HfZrO4 (space group P21), Ti on Hf's site, an ordered alloy
functional: DFT (r2SCAN)
dNN(Ti–O) at q = -1: 2.00 Å
off-center displacement of Ti (charge state -1): 0.07 Å
dNN(Ti–O) at q = -2: 2.12 Å
off-center displacement of Ti (charge state -2): 0.06 Å

ZnO, Ti(i)
functional: DFT (r2SCAN)
remark: this charge state isn't settled
dNN(Ti–O) at q = +4: 1.82 Å
dNN(Ti–O) at q = +3: 1.86 Å

monoclinic HfO2, Ti(i)
functional: hybrid DFT (HSE06)
dNN(Ti–O) at q = +4: 1.81 Å
dNN(Ti–O) at q = +3: 1.89 Å
dNN(Ti–O) at q = +2: 1.92 Å
dNN(Ti–O) at q = +1: 2.02 Å
dNN(Ti–O) at q = 0: 2.04 Å
dNN(Ti–O) at q = -1: 2.05 Å

monoclinic ZrO2, Ti(i)
functional: DFT (r2SCAN)
dNN(Ti–O) at q = +3: 1.93 Å
dNN(Ti–O) at q = +2: 1.92 Å
dNN(Ti–O) at q = +1: 2.01 Å
dNN(Ti–O) at q = -1: 2.03 Å
dNN(Ti–O) at q = -2: 2.04 Å

WO3 (space group P21/c), Ti(W)
functional: hybrid DFT (HSE06)
remark: this charge state isn't settled
dNN(Ti–O) at q = +2: 1.76 Å
off-center displacement of Ti (charge state +2): 0.63 Å
dNN(Ti–O) at q = +1: 1.77 Å
off-center displacement of Ti (charge state +1): 0.48 Å
dNN(Ti–O) at q = -2: 1.74 Å
off-center displacement of Ti (charge state -2): 0.07 Å

corundum-type Ga2O3, Ti(i)
functional: DD-RSH-CAM
remark: the guest may have taken a host atom's site
dNN(Ti–O) at q = +4: 1.81 Å

B-Nb2O5, Ti(i)
functional: hybrid DFT (HSE06)
remark: this charge state isn't settled
dNN(Ti–O) at q = +4: 1.83 Å
dNN(Ti–O) at q = +3: 1.92 Å
dNN(Ti–O) at q = +2: 1.91 Å

Si2ON2 (space group Cmc21), Ti(i)
functional: DFT (r2SCAN)
remark: the guest may have taken a host atom's site
dNN(Ti–O) at q = -2: 1.81 Å

ferroelectric TaLiO3, Ti(Ta)
functional: hybrid DFT (HSE06)
remark: this charge state isn't settled
dNN(Ti–O) at q = -2: 1.93 Å
off-center displacement of Ti (charge state -2): 0.06 Å

rhombohedral YOF (space group R-3m), Ti on Y's site
functional: hybrid DFT (HSE06)
dNN(Ti–O) at q = +1: 1.85 Å
off-center displacement of Ti (charge state +1): 0.51 Å
dNN(Ti–O) at q = -1: 2.25 Å
off-center displacement of Ti (charge state -1): 0.06 Å

α-Al2O3, Ti(Al)
functional: DD-RSH-CAM
remark: this charge state isn't settled
dNN(Ti–O) at q = +1: 1.86 Å
off-center displacement of Ti (charge state +1): 0.03 Å
dNN(Ti–O) at q = 0: 1.92 Å
off-center displacement of Ti (charge state 0): 0.05 Å
dNN(Ti–O) at q = -1: 2.03 Å
off-center displacement of Ti (charge state -1): 0.09 Å